First-principles data

| Compound | Symmetry | System | Functional | Lowest optical phonon frequency at Γ (imaginary shown as negative) [cm-1] |
|---|---|---|---|---|
| tetragonal Cu3Sn | I4/mmm, #139 | - | MACE-MPA-0 (machine-learned potential) | 103.1 |
| MoNi3 | Pmmm | on the lattice of MoPt3 | DFT-HSE06 | -106.6 |
| tetragonal ZrCuAg2 | I-4m2, #119 | - | DFT-PBEsol | 122.1 |
| hexagonal Co2Si | P6_3/mmc, #194 | - | DFT-r2SCAN | 54.77 |